Calculations on Pb_Si in Hf2Si [I4/mcm] (sublattice concentration 1/8) with r2SCAN meta-GGA yield a N(E) within ~0.4 eV of EF of 0.405 states/eV per atom.
Calculations on Ba3Al5 [P63/mmc] with WC yield a N(E) within ~0.4 eV of EF of 0.499 states/eV per atom.
Calculations on a (100)-oriented surface of PdIn2 [I4/mcm] (film thickness 13.1 Å) with v2-sregTM yield a N(E) within ~0.2 eV of EF of 0.423 states/eV per atom.
With r2SCAN meta-GGA, we obtain for a neutral Ba vacancy in BaY2O4 [Fd-3m] (28-atom cell) an average outward relaxation of the first-neighbor shell around the defect of 0.100 Å and a maximum host-atom displacement Δr_max of 0.128 Å.
Calculations on a (100)-oriented surface of CaScSe2 [P4/nmm] (film thickness 4.0 Å) with vdW-DF3-opt2 yield a work function of 3.1 eV.
Calculations on a (010)-oriented surface of ordered Cd0.5Zn0.5O [Cmc21] (film thickness 12.6 Å) with MACE-MPA-0 (machine-learned potential) yield a specific surface energy of 0.9 J m-2.
Calculations on MoVS3Se [Pm] with HSE06+D3(BJ) yield a calculated band gap of 0.0 eV.
Calculations on a (110)-oriented surface of Y2IrNi [Fm-3m] (film thickness 9.5 Å) with DFT (PBEsol) yield a specific surface energy of 1.3 J m-2.
With HSE06 hybrid DFT, we obtain for a (11-20)-oriented surface of NaDySe2 [R-3m] (film thickness 4.1 Å) a largest single-site spin moment (m_max) of 4.945 μ_B.
With DFT-LDA, we obtain for Ga_Si (site 6 of 9) in Sn2Si9C [P3m1] (sublattice concentration 1/27) a N(E) within ~0.4 eV of EF of 0.082 states/eV per atom.
With optB86b-vdW, we obtain for a (001)-oriented surface of wolframite-type GaTaO4 (film thickness 12.4 Å) a CBM depth below vacuum of 4.0 eV.
Calculations on Hg_Al in D019 Ti3Al (sublattice concentration 1/12) with HSE06 hybrid DFT yield a calculated ε(lowest unoccupied) − ε(highest occupied) of 0.000 eV.
Calculations on a (11-20)-oriented surface of ordered In0.5Ga0.5P [R-3m] (film thickness 9.9 Å) with DFT (PBEsol) yield a specific surface energy of 0.7 J m-2.
With r2SCAN meta-GGA, we obtain for the (11-20) surface of SrZnGa [P63/mmc] (4.5 Å film) (remark: doubtful) a N(E) within ~0.2 eV of EF of 0.867 states/eV per atom.
With DFT (PBEsol), we obtain for Sn_Ge in Sr3GeO5 [I4/mcm] (sublattice concentration 1/4) a substitution energy E_sub of 2.2 eV.
With PET-OMAD-S (machine-learned potential), we obtain for a (100)-oriented surface of TiIrAu [C2/m] (film thickness 4.4 Å) a specific surface energy of 1.9 J m-2.